Computed values

We ran HSE06 hybrid DFT on CsCO3 in R-3c and found that its elastic constant C44 is 4.47 GPa, its Poisson's ratio (Hill average) is 0.363, its longitudinal speed of sound in a polycrystal is 2.498 km/s, its transverse speed of sound in a polycrystal is 1.160 km/s and its elastic Debye temperature is 134.3 K.
When La2Co3Ge in R-3m is calculated with PET-OMat-S (machine-learned potential), the elastic constant C44 is 10.54 GPa and the Poisson's ratio (Hill average) is 0.377.
When KNaCd2Bi2 in P4mm is calculated with PET-MAD-S 1.6 (machine-learned potential), the elastic constant C44 is 8.66 GPa, the Poisson's ratio (Hill average) is 0.290, the longitudinal speed of sound in a polycrystal is 2.407 km/s, the transverse speed of sound in a polycrystal is 1.308 km/s and the elastic Debye temperature is 137.7 K.
When In5Al3P4Sb4 in R3m is calculated with PET-OMat-S (machine-learned potential), the elastic constant C44 is 21.60 GPa, the Poisson's ratio (Hill average) is 0.288, the Vickers hardness (empirical estimate) is 3.699 GPa, the longitudinal speed of sound in a polycrystal is 4.253 km/s, the transverse speed of sound in a polycrystal is 2.322 km/s and the elastic Debye temperature is 251.2 K.
We ran MACE-MPA-0 (machine-learned potential) on LaZrCo2Si2 in P-3m1 and found that its elastic constant C44 is 52.52 GPa, its Poisson's ratio (Hill average) is 0.282, its longitudinal speed of sound in a polycrystal is 5.606 km/s, its transverse speed of sound in a polycrystal is 3.089 km/s and its elastic Debye temperature is 391.1 K.
We ran HSE06 hybrid DFT on CsIn2ClBr2 in I4/mmm and found that its elastic constant C44 is -1.23 GPa.
We ran DFT-LDA on TlYTe2 in R3m and found that its elastic constant C44 is 24.29 GPa, its Poisson's ratio (Hill average) is 0.280, its longitudinal speed of sound in a polycrystal is 3.085 km/s, its transverse speed of sound in a polycrystal is 1.706 km/s and its elastic Debye temperature is 177.6 K.
We ran PET-OMat-S (machine-learned potential) on In4BAs5 in R3m and found that its elastic constant C44 is 24.58 GPa, its Poisson's ratio (Hill average) is 0.320, its Vickers hardness (empirical estimate) is 3.304 GPa, its longitudinal speed of sound in a polycrystal is 3.958 km/s, its transverse speed of sound in a polycrystal is 2.034 km/s and its elastic Debye temperature is 227.4 K.
When BaCdCu in P-6m2 is calculated with PET-OMat-S (machine-learned potential), the elastic constant C44 is 10.80 GPa, the Poisson's ratio (Hill average) is 0.364, the longitudinal speed of sound in a polycrystal is 2.799 km/s, the transverse speed of sound in a polycrystal is 1.295 km/s and the elastic Debye temperature is 139.4 K.
We ran PET-OMat-S (machine-learned potential) on VMn2 in I4/mmm and found that its elastic constant C44 is 94.91 GPa, its Poisson's ratio (Hill average) is 0.279, its longitudinal speed of sound in a polycrystal is 6.486 km/s, its transverse speed of sound in a polycrystal is 3.593 km/s and its elastic Debye temperature is 527.1 K.
We ran SevenNet-0 (machine-learned potential) on TaZr2 in P6/mmm and found that its elastic constant C44 is 7.29 GPa, its Poisson's ratio (Hill average) is 0.434, its longitudinal speed of sound in a polycrystal is 3.714 km/s, its transverse speed of sound in a polycrystal is 1.267 km/s and its elastic Debye temperature is 155.5 K.
When FrLi3S2 in P-3m1 is calculated with PET-MAD-S 1.6 (machine-learned potential), the elastic constant C44 is 4.98 GPa, the Poisson's ratio (Hill average) is 0.315, the longitudinal speed of sound in a polycrystal is 2.100 km/s, the transverse speed of sound in a polycrystal is 1.093 km/s and the elastic Debye temperature is 113.1 K.
When Sn6SiGe3 in R3m is calculated with PET-OMAD-S (machine-learned potential), the elastic constant C44 is 18.43 GPa, the highest zone-centre vibration of the computed cell is 348.7 cm⁻¹, the energy of mixing from Sn3Ge2 and Sn3Si2 in the R3m structure is -0.374 meV/atom, the Poisson's ratio (Hill average) is 0.301, the Vickers hardness (empirical estimate) is 3.284 GPa and the longitudinal speed of sound in a polycrystal is 3.759 km/s.
We ran PET-OMAD-S (machine-learned potential) on Hg5SeTe4 in I-4 and found that its elastic constant C44 is 18.32 GPa, its Poisson's ratio (Hill average) is 0.371, its longitudinal speed of sound in a polycrystal is 2.685 km/s, its transverse speed of sound in a polycrystal is 1.216 km/s and its elastic Debye temperature is 126.7 K.
When LaCdGa2Al in I-4m2 is calculated with PET-OMat-S (machine-learned potential), the elastic constant C44 is 37.04 GPa, the Poisson's ratio (Hill average) is 0.283, the longitudinal speed of sound in a polycrystal is 4.136 km/s, the transverse speed of sound in a polycrystal is 2.274 km/s and the elastic Debye temperature is 269.8 K.
We ran DFT (PBEsol) on LiZrIrSn in F-43m and found that its elastic constant C44 is 104.6 GPa, its Poisson's ratio (Hill average) is 0.279, its longitudinal speed of sound in a polycrystal is 4.992 km/s, its transverse speed of sound in a polycrystal is 2.763 km/s and its elastic Debye temperature is 359.8 K.